Simulation summary

* amorphous InGaZnO4, Zn atom (bonded to 4 O; 3.84 Å from the defect) at an O vacancy holding one H (charge -1; as H on metal; the missing O was bonded to 1 In and 2 Zn; nearest metals Zn at 1.9 Å, In at 2.2 Å, Zn at 2.4 Å, Ga at 3.0 Å and Zn at 3.5 Å): r2SCAN meta-GGA (remark: such values missed their lab check; a learned potential made the glass; metals trap two of the electrons, and in HSE06 such forms are almost never as stable as charge +1) zinc-67 quadrupolar coupling C_Q 23.1 MHz, electric field gradient asymmetry parameter 0.54
* scandium–titanium neutral-atom pair in isolation, lowest electronic state found, head-on collision, by centre-of-mass energy: scalar-relativistic PBE0 (remark: not checked against measurements) distance of closest approach at 1000 eV 0.4856 angstrom, distance of closest approach at 3000 eV 0.3246 angstrom
* Cr(CO)6 adsorbed on TiN(111) with a full monolayer of NH at the next N lattice sites, coverage 1.08 per nm², intact: rev-vdW-DF2 (remark: not checked against measurements; an idealized termination) E_ads (negative for stable adsorption) -0.33 eV
* gas-phase reaction WCl5(SH) → WCl5 + SH: PBE0-D3(BJ) r(W-S), leaving ligand, reactant geometry 2.365 angstrom, total bond order to the leaving ligand (Wiberg-Mayer analysis) 1.08, relaxed bond force constant k_relaxed for the bond that dissociates 208 N/m, q_Bader(leaving ligand) in the reactant -0.26 e, bond snapping energy (electronic, unrelaxed fragments) 240 kJ mol⁻¹
* dissociation of adsorbed Ru(CH2C(CH)CH2) into Ru* and CH2C(CH)CH2* on Ru(0001): rev-vdW-DF2 (remark: this method missed its lab check) forward activation barrier from the adsorbed reactant 0.71 eV
* copper (Fm-3m, #225), substitutional-interstitial Cl-O pair (Cl on the Cu site), 108-site supercell: PBEsol on rescaled r2SCAN geometries (remark: not checked against measurements) Eb of the most stable configuration found (Eb > 0 for attraction) 0.473 eV
* the aqueous cleavage of the Ge-Ge bond of Ge(OGeH3)3-GeH3 (a cluster model of germanium under its native oxide) by water, 3 further explicit waters, in pure water, associative path: ωB97M-V/C-PCM//B3LYP-D4 (remark: this method missed its lab check) ΔGRC relative to isolated reactants (T = 25 °C) 30.3 kJ mol⁻¹, Gibbs free energy at 25 °C of adduct intermediate Int1 referenced to the infinitely separated reactants 95.5 kJ mol⁻¹, G(TS2) − G(separated reactants) for the Ge–Ge bond-breaking step at 25 °C 167.6 kJ mol⁻¹, relative free energy of the bond-cleaved second intermediate bearing a new group on its center (25 °C, sum of isolated reactants set to zero) 158.5 kJ mol⁻¹, free energy of the third transition state (2 hydrogen transfers) relative to the isolated reactants at 25 °C 157.4 kJ mol⁻¹, Gibbs free energy of the product complex relative to the separated reactants at 25 °C 18.5 kJ mol⁻¹
* gas-phase dissociation W(tBu)Cl5 → W(tBu)Cl4 + Cl: ωB97M-V//ωB97X-D3(BJ) (remark: not checked against measurements) BDE(0 K) 1.70 eV
* amorphous Si3N4 with 4.3 NH2 and 4.3 NH per nm², reaction N-H* + Mo(NMe2)4 → N-Mo(NMe2)3* + HNMe2 (Mo(NMe2)4 = tetrakis(dimethylamido)molybdenum), 1.16 nm² cell, gas at 10 Pa: transition-state theory on rev-vdW-DF2//r2SCAN+rVV10 (remark: this method missed its lab check on sticking probabilities; its edge-sharing tetrahedra may be unusually reactive; one patch of a glass that a learned potential made; the slab has a lower form) log10 of the reactive sticking coefficient at 250 °C -7.2
* (NH2 + H)/Si(100)-(2×1) (1 NH2 and 1 H per dimer, all NH2 on the same side of the row), reaction Si-H* + aniline → Si-NHPh* + H2, 1.18 nm² cell, gas at 10 Pa: transition-state theory on optB88-vdW//r2SCAN+rVV10 (remark: r2SCAN+rVV10 missed its lab check on sticking probabilities; with estimated vibrations) log10 of the site-normalised net rate (s⁻¹) at 150 °C, parallel reactions not considered -15.4, log10 of the site-normalised net rate (s⁻¹) at 250 °C, parallel reactions not considered -12.7, log10 of the site-normalised net rate (s⁻¹) at 350 °C, parallel reactions not considered -10.9, log10 of the site-normalised net rate (s⁻¹) at 450 °C, parallel reactions not considered -9.6
* amorphous SiO2 (1.4 free OH nm⁻²), one impact of a neutral 25 eV Ar atom, incident along the normal, on a line that passes 1.52 Å from O 3.6 Å below the top and 1.12 Å from O 6.3 Å below the top, slab at 0 K, depths below the host's highest atom, negative above it: r2SCAN molecular dynamics (remark: the total energy wasn't well conserved; one trajectory, not a mean; a learned potential made the glass) potential energy change at 1.2 fs -0.02 eV, potential energy change at 7.1 fs 0.01 eV, potential energy change at 13 fs 0.09 eV, potential energy change at 19 fs 0.22 eV, potential energy change at 24.9 fs 0.65 eV, potential energy change at 31 fs 2.41 eV
* bare W(110) surface, Ru atom (bonded to 4 W of the surface) of reacted RuO4 (split into Ru (on W) and 4 × O (on W)), coverage 0.88 per nm²: PBEsol ΔSCF on r2SCAN+rVV10 geometries (remark: its lab check passed, but had no case like this; its calibration, in a metal, may not carry over; other products may be lower; less sure for a transition metal in a compound) Ru 3d5/2 core-level binding energy (CLBE, Fermi-level reference, aligned to one measured peak) 278.95 eV
* amorphous In-Ga-Zn-O (In:Ga:Zn = 2:2:1), Ga atom (with a share of the trapped electrons; neighbours O at 1.85, 1.87 and 1.91 Å; nearest metal In at 2.69 Å; 5.87 Å from the defect) at interstitial H (charge -1; as a hydroxyl; nearest metals Zn at 2.5 Å, In at 2.6 Å, In at 2.6 Å, Zn at 2.9 Å and Ga at 3.0 Å): HSE06 on r2SCAN geometries (remark: such values missed their lab check; a learned potential made the glass; metals trap two of the electrons, and in HSE06 such forms are almost never as stable as charge +1; includes a lasting rearrangement of the glass) ⁷¹Ga QCC (C_Q) -16.8 MHz, electric field gradient asymmetry parameter 0.57
* N/F co-substituted rutile TiO2 (1 N and 1 F per 8 f.u., each replacing one O), lowest arrangement found, stress-free, space group Cm, the ideal rutile cell's axes a ≤ b: DFT (PBEsol) (remark: not checked against measurements; undoped rutile TiO2 comes out much too soft; includes local shifts around the defects) average polar shift of Ti in the a direction 0.013 angstrom, average b-axis polar displacement of titanium atoms 0.013 angstrom, average Ti polar off-centering along c 0.027 angstrom
* BBB adsorbate on Ir(111): rev-vdW-DF2 Bader net charge Q_ads 0.48 e, ΔΦ upon adsorption (1 adsorbate per 1.03 nm²) -0.11 eV, largest harmonic frequency of the adsorbed species 924 1/cm
* Hf-doped rutile TiO2 (1 Hf replacing Ti in 8 formula units), (110) film at 0% biaxial strain, space group C2/m, the ideal rutile cell's axes a ≤ b, single domain at 0 K and fixed strain: DFT-LDA (remark: the same calculation in r2SCAN+rVV10 missed its lab check; for one orientation of the dopants; undoped rutile TiO2 comes out much too soft) effective out-of-plane k value over ±1 MV/cm 124, induced polarization along the film normal at E = 1 MV/cm 10.93 μC cm⁻², capacitive energy density at 1 MV/cm (E ⊥ film plane) 5.17 J/cm³
* wurtzite AlN with Mg on 12.5% of the cation sites and Mo on 4.17% of the cation sites, stress-free, one quasi-random Al40Mg6Mo2N48 cell: DFT-LDA (remark: the same calculation in r2SCAN+rVV10 missed its lab check) electronic dielectric constant in the basal plane 5.07, ε∞ (E ∥ c) 5.62
* Mo(CH2CHCH2)Cp(CO)2 adsorbed on Mo(110) precovered with 4.6 O per nm², 1.75 nm² cell: r2SCAN+rVV10//rev-vdW-DF2 (remark: the same calculation in rev-vdW-DF2 missed its lab check on clean surfaces) adsorption energy (negative values indicate binding) -5.28 eV
* amorphous In-Ga-Zn-O (In:Ga:Zn = 2:1:3), Zn atom (bonded to 4 O and 1 H; to 4 O without the defect; 1.86 Å from the defect) at interstitial H (charge -1; as H on metal; nearest metals Zn at 1.6 Å, Zn at 1.9 Å, Zn at 2.1 Å, Zn at 2.3 Å and Zn at 3.0 Å): LAK on r2SCAN geometries (remark: such values missed their lab check; a learned potential made the glass; usually not the lowest form at this charge) zinc-67 quadrupolar coupling C_Q 16.0 MHz
* O2 adsorbate on Rh(111): rev-vdW-DF2 (remark: some starts fell apart, so it may be short-lived) ΔZPE_ads 0.04 eV, Bader net charge Q_ads -0.73 e, ΔΦ upon adsorption (1 adsorbate per 1.01 nm²) 0.24 eV, largest harmonic frequency of the adsorbed species 662 1/cm
* a free-standing (001) film of 6 cation layers cut from polar orthorhombic (Pca21) Hf0.5Zr0.5O2, polar axis c, Hf and Zr in alternate planes, 1×2 cell, with 2 × (OH⁻ added on the positive face and H⁺ added on the negative face), doped with 2 N for O and 1 O vacancy per 53 Å² cell, dopants in the outermost cation layer at the polarization's negative face: LDA on r2SCAN+rVV10 geometries (remark: not checked against measurements; includes a lasting rearrangement of the host; sensitive to the arrangement of H) change in vacuum-level offset upon doping (positive-polarization face minus negative-polarization face) -1.03 eV
* clean C54-TiSi2(001) surface, reaction Ru(chd)(CO)3 → Ru(CO)3* + chd* (with further changes of bonds; Ru(chd)(CO)3 = tricarbonyl(1,3-cyclohexadiene)ruthenium), 1.57 nm² cell: rev-vdW-DF2//r2SCAN+rVV10 (remark: not checked against measurements; other bonds change too; the slab has a lower form) E(adsorbed products) − E(separated reactants) -2.59 eV
* SiH2(NEt2)2 adsorbed on hydroxylated rutile SnO2(110), with 4.7 terminal OH and 4.7 bridging OH per nm², coverage 0.58 per nm², intact: r2SCAN+rVV10 (remark: the gap nearly closes, so it's sensitive to the cell and method; at best metastable, as a reacted form is lower in r2SCAN+rVV10) sum of the net atomic Bader charges over the adsorbate 0.07 e, change in vacuum level on adsorption -0.12 eV
* interstitial H in amorphous In2O3, 180-atom sample no. 2, Fermi level at the conduction band minimum, against ½H2: HSE06 hybrid DFT (remark: a learned potential made the glass; the activation energy is too high, to judge by measurements) E_f + Em (lowest formation energy, long-range migration barrier), q = +1 -0.46 eV
* freestanding (111)-oriented monoclinic HfO2 (P21/c) thin film with a thickness of 8 cation layers, with 4 × (O replaced by 2 F) on each face per 49 Å² cell: r2SCAN+rVV10 (remark: not checked against measurements) ⟨M–O⟩ bond length of 3-coordinated surface O atoms 2.05 angstrom, average net atomic charge (Bader) of surface oxygen with 3 cation neighbors -1.27 e, ⟨M–O⟩ bond length of 4-coordinated surface O atoms 2.21 angstrom, average net atomic charge (Bader) of surface oxygen with 4 cation neighbors -1.35 e
* aluminum–rubidium neutral-atom pair in isolation, lowest electronic state found, relative to the separate atoms: scalar-relativistic r2SCAN (remark: not checked against measurements) interatomic potential at 1.8 Å 6.361 eV, interatomic potential at 2 Å 3.274 eV, interatomic potential at 2.2 Å 1.575 eV, interatomic potential at 2.4 Å 0.598 eV, interatomic potential at 2.6 Å 0.037 eV, interatomic potential at 2.8 Å -0.263 eV
* splitting of chemisorbed CH3CHCH into adsorbed CH3CCH and a hydrogen adatom on Si-terminated MoSi2(112) with the tetragonal structure: rev-vdW-DF2 (remark: not checked against measurements) energy of reaction with all species adsorbed separately -0.01 eV
* gaseous Nb(NMe2)5, name: pentakis(dimethylamido)niobium: binary-encounter-Bethe (BEB) theory on Hartree-Fock orbitals with an ωB97M-V threshold (remark: not checked against measurements; Hartree-Fock's electronic state may differ from DFT's) total electron-impact ionization cross section at 50 eV 41.4 Å², total electron-impact ionization cross section at 70 eV 44.1 Å², total electron-impact ionization cross section at 100 eV 43.2 Å², total electron-impact ionization cross section at 200 eV 34.4 Å², total electron-impact ionization cross section at 500 eV 20.3 Å², total electron-impact ionization cross section at 1000 eV 12.3 Å²
* reaction Ni(Cp)* → Ni(cyclo[CCHCHCHCH])* + H* on Al/Ni-terminated NiAl(110) precovered with 1.8 Ni(Cp) per nm², 1.64 nm² cell: RPBE//rev-vdW-DF2 forward activation barrier from the adsorbed reactant 2.01 eV, activation energy of the reverse reaction from the separately adsorbed products 0.84 eV
* amorphous In-Ga-Zn-O (In:Ga:Zn = 10:1:1), In atom (bonded to 5 O; to 6 O without the defect; 3.40 Å from the defect) at interstitial H (charge -1; as a hydroxyl; nearest metals In at 2.6 Å, In at 2.6 Å, In at 2.6 Å, In at 2.7 Å and In at 3.4 Å): HSE06 on r2SCAN geometries (remark: such values missed their lab check, which had only other elements; a learned potential made the glass; it may ionize in a larger cell; metals trap two of the electrons, and in HSE06 such forms are almost never as stable as charge +1) ¹¹⁵In quadrupolar coupling constant C_Q -151 MHz
* the aqueous cleavage of the Si-O bond of Si(OH)3-OSi(OH)F2 (a cluster model of SiO2) by water (helped by H3PO4), 3 further explicit waters, etchant at 1 mol/L, associative path: r2SCAN-D4/SMD//B3LYP-D4 (remark: this method missed its lab check; the change with temperature is unreliable) per-bond log10 TST rate (rate in s⁻¹) for 1 M etchant at T = 80 °C 1.8, per-bond log10 TST rate (rate in s⁻¹) for 1 M etchant at T = 160 °C 1.8
* solution-phase reaction SiF2(GeH3)2 + H2O → SiF2(OH)(GeH3) + GeH4 (solvent: water), undissociated molecules at 1 mol/L in pure water, no explicit solvent: ωB97M-V/SMD//B3LYP-D4 (remark: checked against only a few measurements) ΔrG(25 °C) -113.8 kJ mol⁻¹, ΔE_elec of reaction -98.0 kJ mol⁻¹